DFT results

An ordered monolayer of the alkene C13H26 (Si-H* + R-CH=CH2 → Si-CH2CH2R*, R = undecyl) on H-terminated Si(100)-(2×1) (one H per dimer atom) (3.38 molecules per nm², 2 per cell) was studied in BEEF-vdW on rev-vdW-DF2 geometries (remark: not checked against measurements), where its SAM formation energy per molecule vs the unfunctionalized surface and gas-phase precursor (negative if exothermic) equals -1.72 eV. An ordered monolayer of the aminosilane C8H21NSi (O-H* + R-SiMe2(NMe2) → O-SiMe2R* + HNMe2, R = butyl) on β-Si3N4(0001) with 6.0 OH and 6.0 NH per nm² (2 molecules per nm², 1 per cell) was studied in rev-vdW-DF2 (remark: not checked against measurements), where its SAM formation energy per molecule vs the unfunctionalized surface and gas-phase precursor (negative if exothermic) equals -1.10 eV and its reaction energy per unit area relative to the uncoated surface and gas-phase molecules (negative = favorable) equals -2.2 eV/nm². Within BEEF-vdW on rev-vdW-DF2 geometries, an ordered monolayer of the amine C18H39N (R-NH2 → RNH2*, R = octadecyl) on bare α-Al2O3(0001) (2.56 molecules per nm², 1 per cell) (remark: not checked against measurements) is found to have a SAM formation energy per molecule vs the unfunctionalized surface and gas-phase precursor (negative if exothermic) of -2.79 eV. An ordered monolayer of the thiol C7H8S (R-SH → RS* + ½ H2, R = benzyl) on bare (110)-oriented tungsten surface (3.54 molecules per nm², 1 per cell) was studied in r²SCAN+rVV10 on rev-vdW-DF2 geometries (remark: not checked against measurements), where its SAM formation energy per molecule vs the unfunctionalized surface and gas-phase precursor (negative if exothermic) equals -3.11 eV and its bare-surface work function Φ_0 equals 5.02 eV.